HSE06 gives Ta5Mo (space group P4/mmm) a volume of 17.6 Å3/atom.
PBEsol gives tetragonal Mn2AlGe (space group I4mm) a volume of 13.2 Å3/atom.